Simulation summary

formula, symmetry, case, method, remark, result, experiment
tetragonal GeSi4C5, "I-4, #82", "Ga at the Ge position, on 1 of 4 sublattice sites", optB88-vdW, doubtful: it includes the strain energy of another functional's geometry, substitution energy 1.06 eV, -
hexagonal CoCu(11-20) surface, "P-6m2, #187", film 8.6 angstroms in thickness, PW91, doubtful: it includes the strain energy of another functional's geometry, surface energy 1.89 J/m², -
BaMgC2O6, R-3m, "(11-20) surface, 7.5 Å film", GGA-PBEsol, -, electron affinity 2.68 eV, -
monoclinic InGaAl6P6As2, "Cm, #8", -, PET-MAD-S 1.6 (machine-learned potential), -, formation energy -0.62 eV per atom, -
hexagonal NbSiC2, "P6_3mc, #186", -, GGA-PBE, -, lattice constant a 3.207 Å; lattice constant c 11.15 Å; density 4.849 g/cm³; mean distance to the nearest neighbour 1.967 Å; shortest distance between two atoms 1.932 Å, -
orthorhombic WMnCo2P2, "Pmn2_1, #31", -, r²SCAN, doubtful: it includes the strain energy of another functional's geometry, formation energy -0.51 eV per atom, -
NiAs-type MgTe, "P6_3/mmc, #194", -, GGA-PBE, -, lattice constant a 4.233 Å; lattice constant c 6.881 Å; density 4.725 g/cm³; mean distance to the nearest neighbour 2.989 Å; shortest distance between two atoms 2.989 Å, MgTe (phase not stated): density 3.86 g/cm³
orthorhombic CoNiCu, "Imm2, #44", -, GGA-PBEsol, -, magnetic moment 0.75 μB per atom, -
tetragonal RuNiAgAl2, "I4mm, #107", -, GGA-PBE, doubtful: it includes the strain energy of another functional's geometry, formation energy -0.40 eV per atom, -
tetragonal AlPO4, "I-4, #82", "neutral P monovacancy, biaxial ε∥ = -1.5% on (001), 48 atoms/cell", r²SCAN, -, net spin moment of the cell 5 μB; largest spin moment on one atom 1.065 μB, -
orthorhombic PbBr2, "Cmce, #64", "sheet, 2-layer stack", GGA-PBE, -, calculated band gap 2.65 eV, bulk PbBr2 (Pnma): band gap 4.23 eV (from exciton spectrum)
monoclinic Al2GaB3P6, "Cm, #8", -, GGA-PBE, -, hole mass (harmonic mean over directions) 0.321 m_e; shear modulus (Hill average) 73.34 GPa; Young's modulus (Hill average) 177.6 GPa; highest zone-centre vibration of the computed cell 701.7 cm⁻¹; energy of mixing from GaBP2 and AlBP2 in the R3m structure 0.376 meV/atom; Poisson's ratio (Hill average) 0.211, -
monoclinic Sc3In2N5(100) surface, "C2/m, #12", film 18.6 angstroms in thickness, LDA, -, ionization energy 3.90 eV, -
rock-salt InN, -, "P at the N position, on 1 of 16 sublattice sites", GGA-PBEsol, -, lattice constant a 4.700 Å; mean distance from the doped site to its 6 nearest neighbours 2.495 Å; change in volume per atom 3.889 %, -
tetragonal Sr2TiSnO6, "I4/m, #87", "Ag at the Sr position, on 1 of 8 sublattice sites", GGA-PBE, -, calculated widest gap near the Fermi level 2.771 eV; calculated gap between filled and empty levels 0.000 eV, -
orthorhombic LaYO2I2, "Imma, #74", -, vdW-DF-cx, -, formation energy -3.10 eV per atom, -
trigonal Y3Sc2AlN6, "P3m1, #156", "neutral N monovacancy (site 5 of 6), supercell of 36 atoms", r²SCAN, -, calculated widest gap near the Fermi level 0.834 eV; calculated gap between filled and empty levels 0.000 eV, -
cubic RbCdBr3, "Pm-3m, #221", -, r²SCAN, -, calculated band gap 1.45 eV, -
rhombohedral Hf4Sn12PS31, "R3m, #160", -, r²SCAN, -, lattice constant a 14.85 Å; lattice constant c 17.97 Å, -
tetragonal NbRh(110) surface, "P4/mmm, #123", film 10.0 angstroms in thickness, r²SCAN, -, mean distance to the nearest neighbour 2.732 Å; distance between the film's outermost nuclei 7.910 Å; shortest distance between two atoms 2.702 Å, -
rhombohedral CaZrNP, "R3m, #160", -, GGA-PBE, -, density of states within about 0.2 eV of the Fermi level 0.160 states/eV per atom; mean Fermi velocity 5.262 10⁵ m/s, -
rhombohedral Hf2CO(10-10) surface, "R-3m, #166", film 5.6 angstroms in thickness, r²SCAN, doubtful: it includes the strain energy of another functional's geometry, surface energy 2.61 J/m², -
Mo2AsP, Pmn21, "(100) surface, 4.9 Å film", GGA-PBEsol, -, surface energy 1.99 J/m², -
B1 ZrN(001) surface, -, film 11.4 angstroms in thickness, PBE+rVV10L, doubtful: it includes the strain energy of another functional's geometry, surface energy 1.65 J/m², -